Computed values

Calculations on W diffusion along the Σ11 (113)[1-10] symmetric tilt grain boundary in fcc Rh with RPBE (remark: the same calculation in r2SCAN missed its lab check) yield an activation energy for diffusion along [1-10] (including any defect formation energy) of 2.47 eV, an activation energy for diffusion along [33-2] (including any defect formation energy) of 3.38 eV, a minimum activation energy over directions, referenced to bulk diffusion of -1.44 eV and a difference between grain-boundary and bulk activation energies plus segregation energy (lowest-barrier direction) of -1.44 eV. With PBEsol, we obtain for N diffusion in bulk fcc Ir (remark: the same calculation in r2SCAN missed its lab check) a Q = E_f + Em (E_f = 0 if no defect must form) of 2.10 eV. Calculations on diffusive transport of zirconium along the Σ5[001](310) symmetric tilt GB in molybdenum (bcc) with RPBE (remark: the same calculation in r2SCAN missed its lab check; may depend on the cell's width) yield an activation energy for diffusion along [001] (including any defect formation energy) of 2.82 eV, a minimum activation energy over directions, referenced to bulk diffusion of -1.07 eV and a difference between grain-boundary and bulk activation energies plus segregation energy (lowest-barrier direction) of -1.50 eV. Calculations on F diffusion along the Σ3(112)[1-10] symmetric tilt GB in fcc Al with PBEsol (remark: the same calculation in r2SCAN missed its lab check) yield an activation energy for diffusion along [1-10] (including any defect formation energy) of 0.18 eV, an activation energy for diffusion along [11-1] (including any defect formation energy) of 0.64 eV, a minimum activation energy over directions, referenced to bulk diffusion of -0.46 eV and a difference between grain-boundary and bulk activation energies plus segregation energy (lowest-barrier direction) of -0.95 eV. Calculations on in-plane Nb diffusion at the Ir(111)/TiN(111) coincidence interface (Ti-terminated TiN) (16:13 supercell match, relative rotation 13.9°, with the strain (0.8% and 0.8%) applied to TiN) with PBEsol (remark: the same calculation in r2SCAN missed its lab check; an idealized interface; metastable, as the host can rebuild around the defect) yield an activation energy for diffusion along [-101] (including any defect formation energy) of 4.19 eV, an activation energy for diffusion along [1-21] (including any defect formation energy) of 4.19 eV, a minimum activation energy over directions, referenced to bulk diffusion of -0.53 eV and a difference between grain-boundary and bulk activation energies plus segregation energy (lowest-barrier direction) of -0.39 eV. With r2SCAN, we obtain for Zn diffusion along the Σ11 symmetric tilt grain boundary of fcc Cu with boundary plane (113) and tilt axis [1-10] (remark: this method missed its lab check) an activation energy for diffusion along [1-10] (including any defect formation energy) of 1.28 eV, an activation energy for diffusion along [33-2] (including any defect formation energy) of 1.78 eV, a minimum activation energy over directions, referenced to bulk diffusion of -0.62 eV and a difference between grain-boundary and bulk activation energies plus segregation energy (lowest-barrier direction) of -0.70 eV. With PBEsol, we obtain for Rh diffusion in bulk hcp Ru (remark: the same calculation in r2SCAN missed its lab check) a Q = E_f + Em (E_f = 0 if no defect must form) of 5.46 eV. Calculations on C diffusion along the coincidence interface of Cu(001) with TiN(001) (matched at 13:9 surface cells, rotated by 33.7°, TiN strained by 1.5% and 1.5%) with RPBE (remark: the same calculation in r2SCAN missed its lab check; an idealized interface) yield an activation energy for diffusion along [110] (including any defect formation energy) of 1.10 eV, an activation energy for diffusion along [-110] (including any defect formation energy) of 1.10 eV, a minimum activation energy over directions, referenced to bulk diffusion of 0.04 eV and a difference between grain-boundary and bulk activation energies plus segregation energy (lowest-barrier direction) of -1.05 eV.